Q: What does HISS give for missing O atom with Se added, near the boundary of amorphous SiO2 on amorphous InGaZnO4 (depth in a-InGaZnO4 = 0.8 Å, relative to interface 1) (remark: one site in one model; the same calculation in HSE06 missed its lab check)?
A: The transition level above valence band of amorphous InGaZnO4 (+2/0) is 2.49 eV.

Q: What does r2SCAN meta-GGA give for N_O with added H near the a-Al2O3/a-InGaZnO4 interface (depth in a-Al2O3 = 2.7 Å, relative to interface 1) (remark: one site in one model; a metastable level in HSE06; the glass itself may hold the carrier; the passivant doesn't stay bonded at the defect; includes a wider rearrangement of the stack; the same calculation in HSE06 missed its lab check)?
A: The transition level above valence band of amorphous InGaZnO4 (+3/+2) is 1.16 eV and the transition level above valence band of amorphous InGaZnO4 (+2/+1) is 0.64 eV.

Q: What does r2SCAN meta-GGA give for near-interfacial O_i defect in an a-HfO2/a-InGaZnO4 stack (3.2 Å into the amorphous HfO2 from interface 2, bonded to 1 Hf + 1 O at charge +2, bonded to 1 Ga + 2 In + 1 Zn at charge -2) (remark: one site in one model; one charge is only metastable; the glass itself may hold the carrier; the defect moves or rebonds away from this site; not converged with the cell's size; its depth differs with its charge; the same calculation in HSE06 missed its lab check)?
A: The transition level above valence band of amorphous InGaZnO4 (-1/-2) is 0.05 eV.